First-principles data

With HSE06, we obtain for a Cd dopant on a Tl site (CdTl) (site 1 of 4) in monoclinic Tl4SiS4 in #9 (on 1 of 16 sublattice sites) a ΔE_sub of 0.89 eV.
With BEEF-vdW, we obtain for Ni substituting for Pd (site 3 of 3) in Sr2Pd4Sn3As in P-4m2 (1 in 16) (remark: doubtful: it includes the strain energy of another functional's geometry) a ΔE_sub of 0.50 eV.
Calculations on a Cs dopant on a Na site (CsNa) in double perovskite NaMgLaTeO6 (on 1 of 4 sublattice sites) with SevenNet-l3i5 (machine-learned potential) yield a ΔE_sub of 1.16 eV.
Calculations on a Sn dopant on a vanadium site (Sn_V) in tetragonal ferric vanadate (FeVO4) in #119 (on 1 of 4 sublattice sites) with PBEsol yield a ΔE_sub of 5.55 eV.
With SevenNet-0 (machine-learned potential), we obtain for a Cl dopant on a S site (ClS) (next to 2 Mo and 1 W) in a sheet of WMoS2Se2 (on 1 of 12 sublattice sites) a ΔE_sub of 0.03 eV.
With r2SCAN+rVV10, we obtain for a Zn dopant on a Ni site (ZnNi) in tetragonal PtNiCu2 in #139 (on 1 of 8 sublattice sites) (remark: doubtful: it includes the strain energy of another functional's geometry) a ΔE_sub of -1.09 eV.
With MS1, we obtain for a vanadium dopant on a Ti site in r-TiAl2 (on 1 of 8 sublattice sites) (remark: doubtful: it includes the strain energy of another functional's geometry) a ΔE_sub of 0.74 eV.
With N12, we obtain for a Cd dopant on a Ga site (CdGa) in orthorhombic perovskite YGaO3 (on 1 of 8 sublattice sites) (remark: doubtful: it includes the strain energy of another functional's geometry) a ΔE_sub of 4.66 eV.
With PBEsol, we obtain for a Ta dopant on an Y site (TaY) in tetragonal Mg2Y in #141 (on 1 of 8 sublattice sites) a ΔE_sub of 1.81 eV.
With PET-OMAD-S (machine-learned potential), we obtain for an I dopant on a S site (IS) (site 2 of 3) in orthorhombic Cu3AsS4 (on 1 of 16 sublattice sites) a ΔE_sub of 0.75 eV.
With HSE06, we obtain for a Sn dopant on a Ga site (SnGa) (site 2 of 3) in orthorhombic Ga5AlSb6 in #25 (on 1 of 10 sublattice sites) (remark: doubtful) a ΔE_sub of 1.23 eV.
Calculations on Hf substituting for Sc (11-fold site) in Sc6RuP2 in P31m (1 in 18) with HSE06 yield a ΔE_sub of -0.03 eV.
Calculations on Ge substituting for Al in CaAu8Al4 in C2/m (1 in 8) with r2SCAN+D3(BJ)-ATM yield a ΔE_sub of 1.39 eV.
With PBEsol, we obtain for a Se dopant on a N site (SeN) in orthorhombic Hf2Zr2CN in #65 (on 1 of 4 sublattice sites) a ΔE_sub of 3.05 eV.
Calculations on Br substituting for Se (next to 2 In, 1 Sb and 1 Se) in InSbSe4 in P2/m (1 in 16) with HSE06+D3(BJ) (remark: doubtful: it includes the strain energy of another functional's geometry) yield a ΔE_sub of -1.60 eV.
Calculations on Ga substituting for Ge in Y3Al4Ge2 in P31m (1 in 6) with vdW-DF2 (remark: doubtful: it includes the strain energy of another functional's geometry) yield a ΔE_sub of 0.08 eV.